Computed values

Compound	Symmetry	Case	Functional	Remark	Substitution energy [eV]
TiNb3CN3	Pm-3m, cubic	S-on-C substitution, 1 out of 4	OFR2	doubtful: it includes the strain energy of another functional's geometry	1.31
RbAgO2	C2/c, monoclinic	Se-on-O substitution, 1 out of 16	r2SCAN+D4	doubtful: it includes the strain energy of another functional's geometry	1.12
MoSi2-type Au2Al	-	In-on-Al substitution, 1 out of 9	DFT-PBEsol	-	0.94
Sr2AuBiO6	C2/m, monoclinic	Lu-on-Sr substitution, 1 out of 10	r2SCAN+rVV10	-	-1.10